Simulation summary

Ga2O3 with an amorphous structure, O atom (bonded to 3 Ga; 2.58 Å from the defect) at an O vacancy (charge 0; the missing O was bonded to 3 Ga; nearest metals Ga at 1.4 Å, Ga at 1.7 Å, Ga at 2.3 Å, Ga at 3.0 Å and Ga at 3.6 Å) by DFT-r2SCAN (remark: such values missed their lab check; a learned potential made the glass) → ¹⁷O NMR quadrupolar coupling parameter C_Q 5.82 MHz, EFG asymmetry parameter η 0.21
added W atom in a-SiO2, charge q = 0, average of all cells by PBEsol on r2SCAN geometries (remark: not checked against measurements; a learned potential made the glass; an electronic state is unsure; a lower path may be missing) → migration energy barrier to a distance of 10 Å, referenced to the lowest site 2.92 eV
carbon-depositing step CNH2* → NH2* + C* on mixed silicon/titanium-terminated Ti5Si3(0001) by harmonic transition-state theory on rev-vdW-DF2 (remark: this method missed its lab check on barriers; the program warned about an electronic state; a lower path, on which other bonds change too, may exist) → log10 k_fwd (s⁻¹) at 200 °C 1.5, log10 k_fwd (s⁻¹) at 300 °C 3.6, log10 k_fwd (s⁻¹) at 400 °C 5.1
bare anatase TiO2(101), O atom (bonded to N) of intact adsorbed N2O, coverage 0.86 per nm² by r2SCAN+rVV10 → oxygen–nitrogen bond length 1.17 angstrom, height z (z = 0 at the top heavy atom of the adsorbate-free surface) 2.5 angstrom